| compound | system | functional | remark | result |
|---|---|---|---|---|
| HCOO(ads) → CO2(ads) + H(ads) on Rh(111) at a F precoverage of 11.9 nm⁻² | surface cell area 1.01 nm² | r2SCAN+rVV10//rev-vdW-DF2 | not checked against measurements; the slab's lower magnetic state isn't used | reaction energy relative to isolated adsorbed species, without coadsorbate interactions -0.39 eV |
| gas-phase ion-pair formation e⁻ + IrCp(CO) → Ir(CO)⁺ + Cp⁻ + e⁻ | - | ωB97M-V//ωB97X-D3(BJ) | not checked against measurements; a ground state's spin is unsure | thermodynamic threshold energy at 0 K 9.80 eV |
| rhombohedral diantimony tritelluride | Ti_{Sb} defect, growth conditions chosen to minimise the dopant's formation energy, chemical potentials of -2.06 eV (Ti) and 0 eV (Sb) referenced to the elements | r2SCAN+rVV10 with HSE06 band edges | an unsure finite-size correction; the defect may not keep this charge in a larger cell; not checked against measurements | formation energy (charge -1, Fermi level at VBM) 1.08 eV |
| a free-standing (100) film of 6 cation layers cut from θ (C2/m) Al2O3 | indexed on a 11.8 × 2.9 × 5.6 Å cell, 2×1 cell, with 1 × (O replaced by 2 F) on each face per 33 Å² cell | r2SCAN+rVV10 | not checked against measurements | cation-plane spacing d(1–2), numbered from the outermost plane, mean of top and bottom 2.856 angstrom; cation-plane spacing d(2–3), numbered from the outermost plane, mean of top and bottom 2.866 angstrom; cation-plane spacing d(3–4), numbered from the outermost plane, mean of top and bottom 2.842 angstrom |
| (2×1)-reconstructed Si(100) surface with one Si–OH and one Si–H per dimer, all Si–OH on the same side of the row | C atom (in C12H33HfN4; bonded to 3 H and N; one of 4 alike) of reacted Hf(NEtMe)4 (turned into C12H33HfN4 (with H from the slab, on O)), areal coverage of 0.42 per square nanometer | r2SCAN ΔSCF on r2SCAN+rVV10 geometries | not checked against measurements; other products may be lower | change in C 1s binding energy from its value for C bonded to 3 H and one N in tetrakis(ethylmethylamido)hafnium(IV) vapour -1.26 eV; initial-state component of the C 1s XPS chemical shift relative to carbon bonded to 3 H and N in gaseous tetrakis(ethylmethylamido)hafnium 0.15 eV; C 1s BE shift due to core-hole screening, relative to C coordinated by 3 H and N in gas-phase TEMAH -1.41 eV |
| transition state of the gas-phase protolysis MoO2Cl2 + (CH3)2NNH2 → MoO2(CH3N(CH3)NH)Cl + HCl | via the spin-singlet route | ωB97X-D3(BJ) | - | breaking Mo–Cl bond length 3.31 angstrom; MBO of the breaking Mo–Cl bond 0.19; breaking H–N bond length 1.21 angstrom; MBO of the breaking H–N bond 0.48; incipient Mo–N bond distance 2.11 angstrom; MBO of the forming Mo–N bond 0.99 |
| loss of one H atom from adsorbed SiH2(CH3)2 to the Mo(110) surface, leaving SiH(CH3)2* and H* | - | r2SCAN+rVV10//rev-vdW-DF2 | not checked against measurements | reaction energy relative to isolated adsorbed species, without coadsorbate interactions -0.32 eV |
| In2O3 in the amorphous phase | O atom (bonded to 3 In; 3.78 Å from the defect) at interstitial H (charge +1; as a hydroxyl; nearest metals In at 2.6 Å, In at 2.8 Å, In at 2.9 Å, In at 3.2 Å and In at 3.3 Å) | HSE06 on r2SCAN geometries | such values missed their lab check; a learned potential made the glass | NQCC C_Q for ¹⁷O 5.49 MHz |